Crystal, Symmetry, Method, Calculated electronic band gap [eV]
MgCd4Te5, I-4m2, GW (G0W0@r2SCAN), 2.13
BaIn2P2, #14, HSE, 1.68
SrAuIn5, #123, r²SCAN, 0.00
Sr6Y2Ga4O15, #5, HSE, 5.23
Hg2SIBr, #12, r2SCAN+rVV10, 1.41
C10H18N4O6, P-1, HSE, 5.85
K2Be2O3, #14, HSE, 5.10
Ca2Ru7O18, #2, HSE, 1.16